{"formula": "gas-phase reaction Ru(cymene) + Si(OH)4 → RuH(OSi(OH)3)(cymene)", "case": "second reactant: a molecular model of a silanol, in a model with no Si-H; surface modeled: silica; cymene: p-cymene", "xc": "r2SCAN-D4//ωB97X-D3(BJ) (ωB97X-V for some structures)", "remark": "not checked against measurements; another of the model's groups binds in the highest saddle, which may lie too low", "activation enthalpy at 298 K relative to the separated reactants on the triplet surface [kJ/mol]": -22.0}
{"formula": "Ru2Si", "sg": "Pnma", "case": "vacancies created by randomly removing Ru atoms, 6.2 defects per 100 lattice sites, i.e. 9% of the Ru sublattice, static lattice, directionally averaged", "xc": "r2SCAN + Kubo-Greenwood on PBEsol geometries", "remark": "not checked against measurements", "residual resistivity ρ0 [uOhm cm]": 150, "ρ_res/c (c = defect concentration) [μΩ cm per % of sites]": 24}
{"formula": "otherwise bare GaN(10-10)", "case": "reaction OH* → O* + H* (decomposition of an adsorbed fragment; the group's H moves to a surface N atom that is three or more bonds from its site, and its O atom bonds to a surface Ga atom that is two bonds from its site) at two bonded surface atoms (Ga-OH and N-H), 1.32 nm² surface cell", "xc": "transition-state theory on r2SCAN+rVV10", "remark": "this method missed its lab check on barriers", "base-10 logarithm of the barrier-crossing rate constant in s⁻¹ at 700 °C": 4.7, "base-10 logarithm of the barrier-crossing rate constant in s⁻¹ at 900 °C": 6.0, "base-10 logarithm of the barrier-crossing rate constant in s⁻¹ at 1100 °C": 6.9}
{"formula": "gaseous CuCp(py)", "case": "name: (cyclopentadienyl)(pyridine)copper", "xc": "ωB97X-D3(BJ)", "E_ZPE [eV]": 4.751}